Simulation summary

According to rSCAN, La2AgPt5Al4 (space group Cmmm) (remark: doubtful) has a density of states within about 0.4 eV of the Fermi level of 0.463 states/eV per atom.
At the r2SCAN+rVV10 level, TlTeH (space group P-1) (biaxially strained by +0.8% in the (100) plane) (remark: doubtful: the result may have an error that comes from the set-up or the analysis) shows a lowest optical phonon at the zone centre (negative if imaginary) of -93.68 cm⁻¹.
At the PET-OMAD-S+D3(BJ) (machine-learned potential) level, TiZrHfS6 (space group Cm) (-2.4% uniaxial deformation along [010]) shows a volume of 18.9 Å³/atom.
At the LDA level, SnGeSi6 (space group R3m) (remark: doubtful: it includes the strain energy of another functional's geometry) shows an energy of formation of 0.07 eV/atom.
At the PET-OMat-S (machine-learned potential) level, AlInZn3Se5S (space group R3) shows a shear modulus (Hill average) of 22.23 GPa, a Young's modulus (Hill average) of 56.14 GPa, an elastic constant C11 of 66.59 GPa, an elastic constant C12 of 27.07 GPa, an elastic constant C13 of 19.41 GPa and an elastic constant C33 of 91.96 GPa.
According to PBEsol, ZnCsSbBr5Cl (space group P1) has an energy of formation of -1.12 eV/atom.
At the r2SCAN level, SnGe7Si4 (space group P1) (biaxially strained by +1.6% in the (001) plane) (remark: without LO-TO splitting) shows a top optical phonon of 456 cm-1.
According to HSE06+D3(BJ), Sn2TaSe4Te2 (space group C2/m) (-0.5% biaxial strain in the (001) plane) has a calculated band gap of 0.00 eV.
According to LDA, ordered Mg0.25Hg0.75Te (space group P3m1) has an energy of formation of -0.28 eV/atom.
At the PBEsol level, Hg2Cd3MgS6 (space group P3m1) ([11-20] axis strained by +1.6%, remaining dimensions unchanged) shows an energy relative to the unstrained cell of 1.632 meV/atom and a uniaxial stress, positive in tension of 1.323 GPa.
At the DD-RSH-CAM level, SrMg2Zr2O7 (space group Imm2) shows a calculated band gap of 6.34 eV.
According to PBEsol, RuHfK2O6 (space group Fm-3m) (remark: doubtful) has a volume of 12.5 Å³/atom.